According to HSE06, the sulfur–sulfur complex (SSi–SSi) in Si (silicon) (charge +1, spin 1/2, about D3d symmetry, nucleus: Si with 4 Si at 2.35 to 2.36 Å, 4.47 Å from the atom with the most spin, mean of 6 alike) (remark: probably depends on the cell's size; sensitive to the k-mesh; rough, as it's sensitive to the k-mesh; the isotropic part lacks core polarization) has an isotropic ²⁹Si hyperfine coupling a of -9.20 MHz and an axial ²⁹Si hyperfine coupling b (A∥ = a + 2b) of 0.05 MHz.
At the DD-PBE0 on HSE06 geometries level, C on N's site next to Mg on Si's site in β-Si3N4 (P63/m) (charge 0, spin 1/2, on the N site with 3 Si at a mean 1.73 Å, about C1 symmetry, nucleus: Si with 3 N at 1.71 to 1.73 Å and 1 C at 1.91 Å, 1.91 Å from the atom with the most spin, the higher in isotropic coupling's size of 2 such) (remark: the isotropic part lacks core polarization) shows an isotropic ²⁹Si hyperfine coupling a of 30.2 MHz and an axial ²⁹Si hyperfine coupling b (A∥ = a + 2b) of -1.95 MHz.
According to DD-PBE0 on HSE06 geometries, a rhenium atom occupying a silicon lattice site (ReSi) in zinc-blende Si$_{0.5}$Ge$_{0.5}$ (F-43m, cubic) (an ordered alloy, charge +1, spin 1, about Td symmetry, nucleus: Si with 4 Ge at 2.40 to 2.41 Å, 3.96 Å from the atom with the most spin, mean of 12 alike) (remark: the isotropic part lacks core polarization) has an isotropic ²⁹Si hyperfine coupling a of -13.6 MHz and an axial ²⁹Si hyperfine coupling b (A∥ = a + 2b) of -1.63 MHz.
According to r²SCAN on HSE06 geometries, a molybdenum atom occupying a silicon lattice site (MoSi) in 3C-silicon carbide (3C polytype, charge 0, spin 1, about Td symmetry, nucleus: Si with 4 C at 1.88 to 1.89 Å, 5.34 Å from the atom with the most spin, mean of 12 alike) (remark: the isotropic part lacks core polarization) has an isotropic ²⁹Si hyperfine coupling a of -0.99 MHz and an axial ²⁹Si hyperfine coupling b (A∥ = a + 2b) of -0.09 MHz.